We ran r²SCAN with the coupling to phonons on Ni₂Sc₅ (space group C2/c, monoclinic) and found that its electronic specific heat coefficient γ calculated with r2SCAN is 36.25 mJ/(mol K²).